Calculated properties

HSE06-D3//r²SCAN+rVV10 gives SiH3(NMe2) adsorbed on hydroxylated wurtzite ZnO(10-10), with 3.0 terminal OH, 3.0 bridging OH and 3.0 H2O per nm² (coverage 0.75 per nm², reacted: SiC2H10N (with H from the surface, on O)) (remark: not checked against measurements; other products may be lower) a reactive adsorption energy from the gas (negative if exothermic) of -0.78 eV.

transition-state theory on rev-vdW-DF2//r²SCAN+rVV10 gives tetrakis(dimethylamido)molybdenum adsorbed on clean Pt(111) surface (10 Pa gas pressure, 1.07 nm² cell) (remark: this method missed its lab check on desorption; its electronic state is in doubt) a log10 of the equilibrium fractional coverage by the intact molecule, ignoring reactions (250 °C) of 0.0.

B2GP-PLYP-D3(BJ)//ωB97X-D3(BJ) predicts that the gas-phase dissociative ionization e⁻ + RhMeF2 → RhMeF + F⁺ + 2 e⁻ (remark: not checked against measurements) has a thermochemical threshold energy at 0 K of 21.34 eV.

LAK + defect scattering theory predicts that interstitial F in NiSi (space group Pnma) (remark: not checked against measurements; a host atom left its site as it relaxed) has a residual resistivity in the dilute limit (averaged over directions) of 19.5 μΩ cm per at.%.

r²SCAN predicts that an extra Ru atom in amorphous Ru50Zr50 (relaxed from the largest voids, mean over sites) (remark: not checked against measurements; a learned potential made the glass) has a solution energy (against bulk Ru) of -0.03 eV and a solution energy at the easiest hop's saddle (against bulk Ru) of 1.10 eV.

r²SCAN predicts that a Si vacancy near the interface of SiO2 on Si(001) under 1.5% biaxial compression (2.1 Å into Si from interface 1, 4-fold Si-coordinated site) (remark: one site in one model; one charge is only metastable; the same calculation in HSE06 missed its lab check) has a transition level above valence band of Si (-1/-2) of 0.73 eV.

DD-PBE0 predicts that a-InGaZnO (In:Ga:Zn = 1:3:2) with one O atom replaced by F (oxygen position formerly bound to gallium (1.87 Å) and indium (2.07, 2.07 Å), electron chemical potential at the CBM, atomic references ½F2 and ½O2) (remark: a learned potential made the glass; not checked against measurements; one site in one model; the ion has left its site, so it's more like an interstitial near a neutral vacancy) has a formation energy (charge -1) of -0.44 eV.

r²SCAN on r²SCAN+rVV10 geometries gives the Mn_Ti defect at a head-to-tail 90° (101) domain wall in tetragonal PbTiO3 (q = 0, defect site (0.5, 0.5, 0.5) in the nonpolar parent cell, 89 Å² of wall per defect) (remark: not checked against measurements) a binding energy to the wall (positive if they attract) of 0.072 eV and a size of its energy difference between the two domains of 0.001 eV.